According to HSE06 ΔSCF on r2SCAN geometries, the O atom (of those within 4 Å) whose 1s level changes most at an O vacancy holding one H (charge -1; with two electrons trapped on metals) in amorphous mixed oxide of indium, gallium and zinc in the atomic proportions 1:2:1 (remark: not checked against measurements; a learned potential made the glass; some sites may ionize in a larger cell; some sites aren't minima in HSE06; some sites include a lasting rearrangement of the glass; most sites are probably less stable than at charge +1) has a 1σ width of the O 1s core-level shift (CLS) distribution for 12 sites of 0.39 eV.
According to r2SCAN ΔSCF, the O atom (of those within 4 Å) whose 1s level changes most at an O vacancy (charge +2) in amorphous InGaO_x (In/Ga = 1/2) (remark: not checked against measurements; a learned potential made the glass; some sites include a lasting rearrangement of the glass) has a 1σ width of the O 1s core-level shift (CLS) distribution for 8 sites of 0.51 eV.
At the r2SCAN ΔSCF level, the O atom (of those within 4 Å) whose 1s level changes most at an O vacancy (charge +2) in amorphous mixed oxide of indium, gallium and zinc in the atomic proportions 4:1:1 (remark: not checked against measurements; a learned potential made the glass; some sites include a lasting rearrangement of the glass) shows a 1σ width of the O 1s core-level shift (CLS) distribution for 16 sites of 0.33 eV.
At the r2SCAN ΔSCF level, a hydroxyl's O at interstitial H (charge -1; with two electrons trapped on metals) in amorphous mixed oxide of indium, gallium and zinc in the atomic proportions 1:1:4 (remark: a learned potential made the glass; most sites may ionize in a larger cell; some sites aren't minima in HSE06; some sites include a lasting rearrangement of the glass; most sites are probably less stable than at charge +1) shows a 1σ width of the O 1s core-level shift (CLS) distribution for 16 sites of 0.57 eV.
According to LAK ΔSCF on r2SCAN geometries, the O atom (of those within 4 Å) whose 1s level changes most at an O vacancy holding one H (charge +1) in amorphous InGaZnO4 (cooled at 3 K/ps) (remark: not checked against measurements; a learned potential made the glass; some sites include a lasting rearrangement of the glass) has a 1σ width of the O 1s core-level shift (CLS) distribution for 21 sites of 0.49 eV.
At the LAK ΔSCF on r2SCAN geometries level, a hydroxyl's O at interstitial H (charge +1) in amorphous mixed oxide of indium, gallium and zinc in the atomic proportions 5:1:3 (remark: a learned potential made the glass; some sites aren't minima in HSE06; some sites include a lasting rearrangement of the glass) shows a 1σ width of the O 1s core-level shift (CLS) distribution for 16 sites of 0.42 eV.
At the r2SCAN ΔSCF level, a hydroxyl's O at interstitial H (charge -1; with two electrons trapped on metals) in amorphous InZnO_x (In/Zn = 2/1) (remark: a learned potential made the glass; most sites may ionize in a larger cell; some sites aren't minima in HSE06; most sites include a lasting rearrangement of the glass; most sites are probably less stable than at charge +1) shows a 1σ width of the O 1s core-level shift (CLS) distribution for 8 sites of 0.32 eV.
At the LAK ΔSCF on r2SCAN geometries level, a hydroxyl's O at an O vacancy holding two H (charge +2) in amorphous In-Ga-Zn oxide (In:Ga:Zn = 5:1:6) (remark: a learned potential made the glass; some sites include a lasting rearrangement of the glass) shows a 1σ width of the O 1s core-level shift (CLS) distribution for 4 sites of 0.36 eV.